Simulation summary

Compound & Space group & Case & Theory & Remark & Result \\
\hline
SiC & P63mc & (01-12) surface, 4H polytype, 16.5 Å slab, relaxed in the 1×1 cell, a cut that shares one atomic plane's atoms between the two sides, with C outermost on both sides, on one of the slab's two faces, for the outermost C atom & r²SCAN & may depend on the slab's thickness & shortest carbon-silicon distance 1.769 Å; local magnetic moment 0.00 μ_B; nearest-neighbor C-C distance 1.387 Å \\
interstitial C at the asymmetric 104° grain boundary (2 -3 5)/(-1 0 -1) in MnP-type NiSi & - & site ranked 133 of 147 from the most stable by a learned potential, 0.79 solute atoms per nm² & r²SCAN & may depend on the cell's size & minimum C-Si internuclear distance 1.82 Å; q$_{Bader}$(C solute) -2.18 e; volume of the C solute's Voronoi cell 8.6 Å³ \\